Simulation summary

A neutral H interstitial in MnGa2Se4 (I-42m) (28-atom cell) was studied in DFT (PBE), where its maximum atomic displacement in the host lattice equals 0.247 Å.
MgZrSb2 (R-3m, rhombohedral) was studied in DFT (PBEsol), where its atomic volume equals 25 Å³ per atom.
Within DFT (PBE), Li3NbTe4 (P-43m) is found to have a formation energy of -0.8 eV atom⁻¹.
MnNi4 (I4/mmm, tetragonal) was studied in vdW-DF (remark: doubtful: it includes the strain energy of another functional's geometry), where its formation energy equals 0.1 eV atom⁻¹.
Zn substituting for Fe (4-fold site) in magnetite (Fe3O4) (Fd-3m) (1 in 12) was studied in DFT (PBEsol), where its a equals 8.305 Å, its ⟨d⟩ from the doped site to its 4 NNs equals 1.941 Å and its change in average atomic volume equals 1.377 %.
Within TPSS, Hf replacing Al (Hf(Al)) in Al2PBi (R-3m, rhombohedral) (under -1.2% of biaxial strain in the (0001) plane, 12.5% Hf) is found to have a DOS within ~0.4 eV of E_F of 0.471 states/eV per atom.
Within PBE+D3(BJ), Sb replacing S (Sb(S)) in In4Te2SeS (P3m1, trigonal) (1 in 4) is found to have an a of 4.178 Å, a unit-cell edge length c of 16.99 Å, a ⟨d⟩ from the doped site to its 3 NNs of 2.792 Å and a change in average atomic volume of 1.897 %.
Ge replacing B (Ge(B)) in Zn2BVAs4 (I-4, tetragonal) (1 in 4) was studied in DFT (LDA) (remark: doubtful: it includes the strain energy of another functional's geometry), where its substitution energy E_sub equals -0.6 eV.
the (100) α-PbO2-type germanium dioxide surface (Pbcn, orthorhombic) (8.8 Å film) was studied in HSE06@PBE, where its CBM depth below vacuum equals 6.5 eV.
the (11-20) GaScN2 surface (R3m, rhombohedral) (8.3 Å film) was studied in DFT (PBEsol), where its valence band maximum below the vacuum level equals 4.3 eV.
Within DFT (PBEsol), neutral interstitial H (H(i)) in Ti3Sb (Pm-3n, cubic) (32-atom cell) is found to have a DOS within ~0.4 eV of E_F of 1.420 states/eV per atom.
Within DFT (PBE), In2CO (R3m) is found to have an a of 3.677 Å, a unit-cell edge length c of 17.55 Å, a ρ_calc of 6.245 g/cm³, an average nearest-neighbor distance ⟨d_NN⟩ of 2.205 Å and a minimum distance between any two atoms of 2.178 Å.
SnGe3F8 (C2) was studied in DFT (PBE) (remark: doubtful), where its effective mass of electrons equals 0.96 m_e.
A two-dimensional (2D) nanosheet of HfZrS4 (C2/m, monoclinic) (2 layers) was studied in HSE06@PBE, where its theoretical energy gap equals 2.2 eV.
the (11-20) InAl4P2As3 surface (R3m, rhombohedral) (6.0 Å film) was studied in DFT (PBEsol), where its average nearest-neighbor distance ⟨d_NN⟩ equals 2.410 Å, its z_max − z_min of the slab's atomic positions equals 4.896 Å and its minimum distance between any two atoms equals 2.326 Å.
Within MACE-MPA-0 (machine-learned potential), Al2TaNbO8 (Cmmm) is found to have a mixing enthalpy with respect to Cmmm AlNbO4 and Cmmm AlTaO4 of -1.387 meV per atom.